Formula	Symmetry	System	Theory	Remark	Result
amorphous Ga-Zn oxide (Ga:Zn = 1:1)	-	O atom (bonded to 2 Ga and 1 Zn; 2.85 Å from the defect) at an O vacancy (charge 0; the missing O was bonded to 1 Ga and 2 Zn; nearest metals Ga at 1.4 Å, Zn at 1.5 Å, Zn at 1.8 Å, Ga at 3.3 Å and Ga at 3.4 Å)	HSE06 on r²SCAN geometries	such values missed their lab check; a learned potential made the glass; the sign means little, as η is near 1	¹⁷O quadrupole coupling C_Q (eQV_zz/h) 4.50 MHz
β-Si3N4(0001) with 6.0 Si-H and 6.0 NH per nm²	-	etch step (*N)2(*NH)SiH + HCl(g) → (*N)2(*NH)SiCl + H2(g) (HCl replacing H), 1.50 nm² cell	r²SCAN+rVV10	-	vacuum-aligned highest occupied level of the product slab, free of gaseous products -5.35 eV; lowest unoccupied energy level of the slab relative to vacuum after the reaction step and removal of any gaseous product -0.79 eV; change in outward dipole moment per cell after the reaction step and removal of any gaseous product, relative to the surface before the step -0.16 e Å
Ge–O bond cleavage in GeCl(OH)₂-OGeH₃ (a cluster model of GeO₂) by H₃PO₄ in aqueous solution	-	3 extra explicit H2O, [etchant] = 1 M, associative pathway	r²SCAN-D4/SMD//B3LYP-D4	this method missed its lab check	Gibbs free energy of the product complex relative to the separated reactants at 25 °C 15.3 kJ mol⁻¹
ZrHfO₄	No. 7	pair made of an aluminum atom occupying a hafnium lattice site and a silicon atom occupying a hafnium lattice site (AlHf–SiHf), polar orthorhombic phase, Hf and Zr in alternate (001) planes, charge -1, atom: Al with 6 O at 1.88 to 2.01 Å, part of the defect	PBEsol ΔSCF on r²SCAN geometries	such values missed their lab check, which had only other elements	Al 2p binding energy minus that of aluminum substituting for hafnium in charge state -1 -0.16 eV